## TiSi(111)/Si(001) junction with Zr replacing Ti at the interface, 1.12×10¹⁴ cm⁻²
r2SCAN meta-GGA results
remark: an idealized interface; this method failed its lab check
energy relative to the main interface site (as an interstitial, in the interior of Si): 4.30 eV
energy relative to the main interface site (in place of Ti, in the second atomic layer of TiSi): 0.00 eV
energy relative to the main interface site (in place of Ti, in the third atomic layer of TiSi): 0.37 eV
energy relative to the main interface site (in place of Ti, in the interior of TiSi): 0.42 eV

## C49-TiSi2(021) contact to Si(110) with interstitial chlorine at the interface, 1.19×10¹⁴ cm⁻²
r2SCAN meta-GGA results
remark: another sort of site lies lower; the contact is strongly strained; an idealized interface; this method failed its lab check
energy relative to the main interface site (as an interstitial, in the interior of Si): 3.76 eV
energy relative to the main interface site (as an interstitial, in the interface): 0.00 eV
energy relative to the main interface site (as an interstitial, in the interior of C49-TiSi2): 5.98 eV
energy relative to the main interface site (in place of Si, in the interior of C49-TiSi2): 3.43 eV

## Te impurity on a mixed (Ge,Si) site at the interface between CoSi2(001) and Si0.5Ge0.5(001), 1.62×10¹⁴ cm⁻²
r2SCAN meta-GGA results
remark: the contact is strongly strained; a lone dopant may differ; an idealized interface; this method failed its lab check
energy relative to the main interface site (in place of Si, in the first atomic layer of CoSi2): 0.00 eV
energy relative to the main interface site (in place of Si, in the second atomic layer of CoSi2): 0.37 eV
energy relative to the main interface site (in place of Si, in the interior of CoSi2): 0.94 eV

## (010)-oriented TiSi contact on (110)-oriented silicon, with tin substituted for silicon at the interface, 1.59×10¹⁴ cm⁻²
HSE06 hybrid DFT results
remark: the contact is strongly strained; an idealized interface; the same calculation in r2SCAN failed its lab check
energy relative to the main interface site (in place of Si, in the interior of Si): 0.80 eV
energy relative to the main interface site (in place of Si, in the third atomic layer of Si): 0.69 eV
energy relative to the main interface site (in place of Si, in the first atomic layer of Si): 0.00 eV
energy relative to the main interface site (in place of Si, in the interior of TiSi): 2.40 eV

## interfacial Sb occupying an Ge-or-Si site in the NiSi0.5Ge0.5(010)/Si0.5Ge0.5(001) contact, 1.62×10¹⁴ cm⁻²
r2SCAN meta-GGA results
remark: an idealized interface; this method failed its lab check
energy relative to the main interface site (in place of Si, in the first atomic layer of Si0.5Ge0.5): 0.23 eV
energy relative to the main interface site (in place of Ge, in the first atomic layer of Si0.5Ge0.5): 0.00 eV
energy relative to the main interface site (in place of Ge, in the interior of NiSi0.5Ge0.5): 0.55 eV

## platinum replacing titanium at the interface of C54 TiSi2(010) on Si(001), 1.35×10¹⁴ cm⁻²
HSE06 hybrid DFT results
remark: another sort of site lies lower; the contact is strongly strained; an idealized interface; the same calculation in r2SCAN failed its lab check
energy relative to the main interface site (in place of Si, in the first atomic layer of Si): -1.44 eV
energy relative to the main interface site (in place of Ti, in the second atomic layer of C54-TiSi2): 0.00 eV
energy relative to the main interface site (in place of Ti, in the interior of C54-TiSi2): 1.06 eV

## (101)-oriented TiSi contact on (001)-oriented silicon, with carbon substituted for silicon at the interface, 1.69×10¹⁴ cm⁻²
r2SCAN meta-GGA results
remark: another sort of site lies lower; a lone dopant may differ; an idealized interface; this method failed its lab check
energy relative to the main interface site (in place of Si, in the second atomic layer of TiSi): 0.15 eV
energy relative to the main interface site (as an interstitial, in the interface): -0.54 eV
energy relative to the main interface site (in place of Si, in the interior of TiSi): 0.62 eV
energy relative to the main interface site (as an interstitial, in the interior of TiSi): -0.38 eV

## F interstitial at the NiGe/Ge interface with NiGe(101) ∥ Ge(111), 1.79×10¹⁴ cm⁻²
HSE06 hybrid DFT results
remark: another sort of site lies lower; an idealized interface; the same calculation in r2SCAN failed its lab check
energy relative to the main interface site (as an interstitial, in the interior of Ge): 1.75 eV
energy relative to the main interface site (as an interstitial, in the interface): 0.00 eV
energy relative to the main interface site (as an interstitial, in the interior of NiGe): 2.93 eV

## Ga in place of Si at the interface of SiO2 on Si(001), rough model, 1.69×10¹⁴ per cm²
r2SCAN meta-GGA results
remark: energies inside the insulator are largely the cost of charging the slab; an idealized interface; this method failed its lab check
energy relative to the main interface site (in place of Si, in the interior of Si): 0.16 eV
energy relative to the main interface site (in place of Si, in the sixth atomic layer of Si): 0.18 eV
energy relative to the main interface site (in place of Si, in the third atomic layer of Si): 0.00 eV
energy relative to the main interface site (in place of Si, in the first atomic layer of Si): 0.48 eV
energy relative to the main interface site (in place of Si, in the second atomic layer of Si): 0.09 eV
energy relative to the main interface site (as an interstitial, in the interior of SiO2): 1.84 eV

## (0001)-oriented Y3Si5 contact on (111)-oriented silicon, with antimony substituted for silicon at the interface, 1.3×10¹⁴ cm⁻²
HSE06 hybrid DFT results
remark: a lone dopant may differ; an idealized interface; the same calculation in r2SCAN failed its lab check
energy relative to the main interface site (in place of Si, in the interior of Si): 0.79 eV
energy relative to the main interface site (in place of Si, in the third atomic layer of Si): 0.72 eV
energy relative to the main interface site (in place of Si, in the first atomic layer of Si): 0.00 eV
energy relative to the main interface site (in place of Si, in the second atomic layer of Y3Si5): 0.08 eV
energy relative to the main interface site (in place of Si, in the interior of Y3Si5): -0.57 eV

## Al in place of Si at the interface of TiSi(101) on Si(001), 1.69×10¹⁴ per cm²
r2SCAN meta-GGA results
remark: an idealized interface; this method failed its lab check
energy relative to the main interface site (in place of Si, in the interior of Si): 1.24 eV
energy relative to the main interface site (in place of Si, in the seventh atomic layer of Si): 1.18 eV
energy relative to the main interface site (in place of Si, in the third atomic layer of Si): 0.85 eV
energy relative to the main interface site (in place of Si, in the first atomic layer of Si): 0.00 eV
energy relative to the main interface site (in place of Si, in the first atomic layer of TiSi): 0.17 eV
energy relative to the main interface site (in place of Si, in the interior of TiSi): 0.98 eV

## substitutional B at the SiO2/Si(001) interface, Si site, rough interface model, 1.69×10¹⁴ cm⁻²
HSE06 hybrid DFT results
remark: a nearly equal site gives another shift; energies inside the insulator are largely the cost of charging the slab; an idealized interface; this method failed its lab check
energy relative to the main interface site (in place of Si, in the interior of Si): -0.02 eV
energy relative to the main interface site (in place of Si, in the second atomic layer of Si): 0.00 eV

## phosphorus replacing germanium or silicon at the interface of C49-TiSi2(010) on Si0.5Ge0.5(001), 1.62×10¹⁴ cm⁻²
r2SCAN meta-GGA results
remark: an idealized interface; this method failed its lab check
energy relative to the main interface site (in place of Si, in the interior of C49-TiSi2): 1.08 eV

## substitutional O on the N site at the Pd(001)/GaN(0001) interface, 1.42×10¹⁴ cm⁻²
HSE06 hybrid DFT results
remark: a lone dopant may differ; an idealized interface; the same calculation in r2SCAN failed its lab check on Si and Ge
energy relative to the main interface site (in place of N, in the interior of GaN): 1.77 eV
energy relative to the main interface site (in place of N, in the fourth atomic layer of GaN): 0.69 eV
energy relative to the main interface site (in place of N, in the second atomic layer of GaN): 0.00 eV

## interfacial In occupying an Ge-or-Si site in the NiSi0.5Ge0.5(10-1)/Si0.5Ge0.5(111) contact, 1.88×10¹⁴ cm⁻²
r2SCAN meta-GGA results
remark: an idealized interface; this method failed its lab check
energy relative to the main interface site (in place of Ge, in the interior of Si0.5Ge0.5): 1.39 eV
energy relative to the main interface site (in place of Si, in the interior of Si0.5Ge0.5): 1.30 eV
energy relative to the main interface site (in place of Si, in the sixth atomic layer of Si0.5Ge0.5): 1.31 eV
energy relative to the main interface site (in place of Ge, in the third atomic layer of Si0.5Ge0.5): 1.03 eV
energy relative to the main interface site (in place of Si, in the first atomic layer of Si0.5Ge0.5): 0.85 eV
energy relative to the main interface site (in place of Si, in the first atomic layer of NiSi0.5Ge0.5): 0.00 eV

## N in place of Si at the interface of SiO2 on Si(001), model with a dimer, 1.69×10¹⁴ per cm²
HSE06 hybrid DFT results
remark: another sort of site lies lower; energies inside the oxide are probably several eV too high; a lone dopant may differ; an idealized interface; this method failed its lab check
energy relative to the main interface site (in place of Si, in the interior of Si): 1.11 eV
energy relative to the main interface site (in place of Si, in the second atomic layer of Si): 0.00 eV
energy relative to the main interface site (as an interstitial, in the interface): -0.53 eV
energy relative to the main interface site (in place of Si, in the interior of SiO2): 12.25 eV